| formula | system | method | remark | energy of the heaped or upright form less the flat-lying form [eV] |
|---|---|---|---|---|
| a 5-atom In cluster on Ru(0001), with a quarter layer of O in hcp hollows (2×2) | unreacted with the surface | r2SCAN+rVV10 | this method missed its lab check; the slab's magnetism may be an artefact | 0.75 |
| GaN(10-10)-supported Ni_5 cluster (bare support) | unreacted adsorbed state | rev-vdW-DF2 | the same calculation in r2SCAN+rVV10 missed its lab check | 0.17 |
| TiN(100)-supported Pd_3 cluster (bare support) | unreacted adsorbed state | PBEsol | the same calculation in r2SCAN+rVV10 missed its lab check | 0.23 |
| a 4-atom Ta cluster on bare monoclinic HfO2(-111) | unreacted with the surface | PBEsol | the same calculation in r2SCAN+rVV10 missed its lab check | 0.32 |
| a 3-atom W cluster on monolayer 1T-HfS2 | unreacted with the surface | PBEsol | the same calculation in r2SCAN+rVV10 missed its lab check; rests on an intact structure that is metastable against reacting with the surface | -0.34 |
| Cu_6 cluster on H-terminated Si0.5Ge0.5(100)-(2×1) (one H per dimer atom) | unreacted adsorbed state | HSE06+D3(BJ)//r2SCAN+rVV10 | the same calculation in r2SCAN+rVV10 missed its lab check; a larger cell may hold a lower, longer shape; rests on an intact structure that is metastable against reacting with the surface; the flat form isn't level | -0.23 |
| a 6-atom W cluster on bare TaC(100) | unreacted with the surface | RPBE | the same calculation in r2SCAN+rVV10 missed its lab check; a larger cell may hold a lower, longer shape | 0.40 |
| Cu ad-cluster of 6 atoms on Si(111) with full H termination, one H to each top Si atom | unreacted adsorbed state | rev-vdW-DF2 | the same calculation in r2SCAN+rVV10 missed its lab check; a larger cell may hold a lower, longer shape; rests on an intact structure that is metastable against reacting with the surface | -0.14 |
| 4-atom Pd nucleus on a Cu(111) substrate | unreacted adsorbed state | RPBE | the same calculation in r2SCAN+rVV10 missed its lab check; a larger cell may hold a lower, longer shape | 1.10 |
| a 2-atom Sb cluster on α-cristobalite SiO2(101) with 4.9 single silanols per nm² | unreacted with the surface | rev-vdW-DF2 | the same calculation in r2SCAN+rVV10 missed its lab check | 0.07 |
| a 3-atom Mo cluster on hydroxylated α-Al2O3(0001), with 15.3 bridging OH per nm² | unreacted with the surface | r2SCAN+rVV10 | this method missed its lab check; the flat form isn't level | -0.01 |
| MgO(100)-supported Sn_6 cluster (bare support) | unreacted adsorbed state | rev-vdW-DF2 | the same calculation in r2SCAN+rVV10 missed its lab check; the flat form isn't level | -0.92 |
| 4-atom rhodium cluster supported on bare β-Si3N4(0001) | unreacted adsorbed state | HSE06+D3(BJ)//r2SCAN+rVV10 | the same calculation in r2SCAN+rVV10 missed its lab check; the program warned about an electronic state; the surface is metastable, as it has a lower form | 1.24 |
| a 5-atom Sb cluster on bare tetragonal W2N(001), of the β-Mo2N type | unreacted with the surface | RPBE | the same calculation in r2SCAN+rVV10 missed its lab check; the surface is metastable, as it has a lower form | 3.57 |
| Mo5/MoS2 monolayer, freestanding, with 1 in 16 top S atoms vacant | unreacted adsorbed state | rev-vdW-DF2 | the same calculation in r2SCAN+rVV10 missed its lab check; the flat form isn't level | -1.60 |
| supported Co_2 cluster on a graphene sheet | unreacted adsorbed state | PBEsol | the same calculation in r2SCAN+rVV10 missed its lab check | -0.57 |